crystal & symmetry & method & result \\
\hline
Mn15SnO24 & R-3 & r2SCAN+U & nearest neighbours (Mn–O) 1.91 Å; nearest neighbours (Sn–O) 2.06 Å \\
rhombohedral Cd1 F6 Tl4 & R-3c, rhombohedral & r2SCAN meta-GGA & nearest neighbours (Cd–F) 2.24 Å; nearest neighbours (Tl–F) 2.73 Å \\
Rb3NaBr4 & Cmmm & r2SCAN+rVV10 & nearest neighbours (Na–Br) 3.11 Å; nearest neighbours (Rb–Br) 3.32 Å \\
orthorhombic Ca2 Cd1 Rh2 & Immm, orthorhombic & r2SCAN meta-GGA & nearest neighbours (Rh–Rh) 2.55 Å; nearest neighbours (Rh–Cd) 2.72 Å; nearest neighbours (Ca–Rh) 2.99 Å \\
cubic Au1 La1 Ni4 & F-43m, cubic & r2SCAN meta-GGA & nearest neighbours (Ni–Ni) 2.48 Å; nearest neighbours (La–Ni) 2.94 Å; nearest neighbours (Ni–Au) 2.94 Å \\
orthorhombic B2 Fe1 Ni1 & Amm2, orthorhombic & r2SCAN meta-GGA & nearest neighbours (B–B) 1.81 Å; nearest neighbours (Fe–B) 2.11 Å; nearest neighbours (Ni–B) 2.11 Å \\
ZnPdCl6 & P-31c & r2SCAN+rVV10 & nearest neighbours (Pd–Cl) 2.33 Å; nearest neighbours (Zn–Cl) 2.44 Å \\
rhombohedral Mg4 N8 Nb3 Ti1 & R-3m, rhombohedral & r2SCAN meta-GGA & nearest neighbours (Ti–N) 2.13 Å; nearest neighbours (Nb–N) 2.15 Å; nearest neighbours (Mg–N) 2.19 Å \\
tetragonal Cl12 Fe1 Rb4 Te1 & P4/mmm, tetragonal & r2SCAN+U+rVV10 & nearest neighbours (Fe–Cl) 2.38 Å; nearest neighbours (Te–Cl) 2.47 Å; nearest neighbours (Rb–Cl) 3.38 Å \\
rhombohedral Mg2 Ni1 O6 W1 & R3, rhombohedral & r2SCAN+U & nearest neighbours (W–O) 1.88 Å; nearest neighbours (Mg–O) 2.00 Å; nearest neighbours (Ni–O) 2.02 Å \\
trigonal Ag1 Cl6 Mn1 Tl1 & P312, trigonal & r2SCAN+U+rVV10 & nearest neighbours (Mn–Cl) 2.54 Å; nearest neighbours (Tl–Cl) 2.64 Å; nearest neighbours (Ag–Cl) 2.66 Å \\
tetragonal P1 Pd3 Sr1 & P4mm, tetragonal & r2SCAN meta-GGA & nearest neighbours (Pd–P) 2.29 Å; nearest neighbours (Sr–Pd) 3.19 Å \\
monoclinic Ag1 Ba2 O6 Pu1 & C2/m, monoclinic & r2SCAN meta-GGA & nearest neighbours (Pu–O) 2.01 Å; nearest neighbours (Ag–O) 2.37 Å; nearest neighbours (Ba–O) 2.68 Å \\
monoclinic Bi1 Cl6 Co1 Rb1 & C2, monoclinic & r2SCAN+U+rVV10 & nearest neighbours (Co–Cl) 2.46 Å; nearest neighbours (Bi–Cl) 2.71 Å; nearest neighbours (Rb–Cl) 3.23 Å \\
monoclinic Cu1 O3 Ra1 Sr1 & C2/m, monoclinic & r2SCAN meta-GGA & nearest neighbours (Cu–O) 1.93 Å; nearest neighbours (Sr–O) 2.52 Å; nearest neighbours (Ra–O) 2.69 Å \\
SrNi4Si2 & I4/mcm & r2SCAN meta-GGA & nearest neighbours (Ni–Ni) 2.32 Å; nearest neighbours (Ni–Si) 2.40 Å; nearest neighbours (Sr–Ni) 2.92 Å \\
Cs3Er2PuS6 & C2/m & r2SCAN+rVV10 & nearest neighbours (Er–S) 2.74 Å; nearest neighbours (Pu–S) 2.81 Å; nearest neighbours (Cs–S) 3.42 Å \\
tetragonal Br3 In1 Li2 & P-4m2, tetragonal & r2SCAN+rVV10 & nearest neighbours (Li–Br) 2.49 Å; nearest neighbours (In–Br) 3.43 Å \\
tetragonal Pt9 V1 Y2 & P4/mmm, tetragonal & r2SCAN meta-GGA & nearest neighbours (Pt–Pt) 2.73 Å; nearest neighbours (V–Pt) 2.73 Å; nearest neighbours (Y–Pt) 2.85 Å \\
orthorhombic O1 Pb1 & Imm2, orthorhombic & r2SCAN+rVV10 & nearest neighbours (Pb–O) 2.23 Å \\
tetragonal In1 La1 Mg2 Si1 & I4mm, tetragonal & r2SCAN meta-GGA & nearest neighbours (In–Si) 2.62 Å; nearest neighbours (Mg–Si) 2.75 Å; nearest neighbours (La–Si) 3.37 Å \\
Na3Sc2IrO6 & C2/m & r2SCAN meta-GGA & nearest neighbours (Sc–O) 2.12 Å; nearest neighbours (Ir–O) 2.13 Å; nearest neighbours (Na–O) 2.36 Å \\
CaAuGaAl2 & I4mm & r2SCAN meta-GGA & nearest neighbours (Au–Ga) 2.57 Å; nearest neighbours (Au–Al) 2.59 Å; nearest neighbours (Ca–Ga) 3.17 Å \\
triclinic C20H11ClN2O3 & P-1, triclinic & r2SCAN+rVV10 & nearest neighbours (H–N) 1.01 Å; nearest neighbours (C–H) 1.08 Å; nearest neighbours (C–N) 1.16 Å; nearest neighbours (C–O) 1.22 Å; nearest neighbours (C–C) 1.35 Å; nearest neighbours (C–Cl) 1.75 Å \\
trigonal Bi1 Cr1 O6 Os1 & P-31c, trigonal & r2SCAN+U & nearest neighbours (Os–O) 1.92 Å; nearest neighbours (Cr–O) 1.96 Å; nearest neighbours (Bi–O) 2.35 Å \\
Rb2LiLuSb2 & Ibam & r2SCAN+rVV10 & nearest neighbours (Lu–Sb) 2.95 Å; nearest neighbours (Li–Sb) 3.01 Å; nearest neighbours (Rb–Sb) 3.68 Å \\
triclinic Cl6 Hg2 Mg1 & P-1, triclinic & r2SCAN+rVV10 & nearest neighbours (Hg–Cl) 2.40 Å; nearest neighbours (Mg–Cl) 2.50 Å \\
orthorhombic Cr1 P1 Rh1 & Pnma, orthorhombic & r2SCAN meta-GGA & nearest neighbours (Rh–P) 2.28 Å; nearest neighbours (Cr–P) 2.54 Å \\
monoclinic Ba2 K1 N4 Re1 & P2_1, monoclinic & r2SCAN meta-GGA & nearest neighbours (Re–N) 1.80 Å; nearest neighbours (K–N) 2.63 Å; nearest neighbours (Ba–N) 2.64 Å \\
tetragonal Cu3 Ga5 Sr2 & P-4m2, tetragonal & r2SCAN meta-GGA & nearest neighbours (Cu–Cu) 2.45 Å; nearest neighbours (Cu–Ga) 2.45 Å; nearest neighbours (Ga–Ga) 2.66 Å; nearest neighbours (Sr–Ga) 3.28 Å \\
tetragonal Ag6 Nb1 Ta1 Te8 & P-4m2, tetragonal & r2SCAN+rVV10 & nearest neighbours (Ta–Te) 2.70 Å; nearest neighbours (Nb–Te) 2.71 Å; nearest neighbours (Ag–Te) 2.73 Å \\
Ra4IrI4 & C2/m & r2SCAN+rVV10 & nearest neighbours (Ra–Ir) 3.03 Å; nearest neighbours (Ra–I) 3.57 Å \\